Computed values

PBE predicts that rutile titania (P4₂/mnm, No. 136) ((100) in-plane biaxial strain of -2.4%) has an E(ε) − E(0) of 11.71 meV per atom and a mean biaxial stress (tension positive) of -7.286 GPa.
GFN1-xTB (tight binding) gives laitakarite (Bi4Se3) (R-3m) (+0.8% biaxial strain in the (0001) plane) an E(ε) − E(0) of 0.745 meV per atom and a mean biaxial stress (tension positive) of 0.556 GPa.
PBEsol predicts that PdAuSn8 (C222) (+1% biaxial strain in the (001) plane) (remark: doubtful) has an E(ε) − E(0) of 1.687 meV per atom.
PBEsol gives TaNbO₅ (P2₁/m, No. 11) ((001) in-plane biaxial strain of +2.4%) an E(ε) − E(0) of 22.60 meV per atom and a mean biaxial stress (tension positive) of 10.90 GPa.
PET-OMAD-S (machine-learned potential) gives Y₃TlZnP₄ (P4̄3m, No. 215) ((001) in-plane biaxial strain of +1.6%) an E(ε) − E(0) of 2.933 meV per atom and a mean biaxial stress (tension positive) of 1.004 GPa.
rigid-ion Morse (force field) gives Ti3SnO8 (C2/m) (-1.2% biaxial strain in the (001) plane) an E(ε) − E(0) of 3.866 meV per atom and a mean biaxial stress (tension positive) of -4.821 GPa.
PBE+U gives SrPbTi2O6 (Imm2) (+3% uniaxial strain along [001]) (remark: doubtful: it includes the strain energy of another functional's geometry) an E(ε) − E(0) of 10.60 meV per atom.
rigid-ion Morse (force field) gives SnGeSi₂O₈ (C2, No. 5) ((001) in-plane biaxial strain of -3%) an E(ε) − E(0) of 1.232 meV per atom and a mean biaxial stress (tension positive) of -0.218 GPa.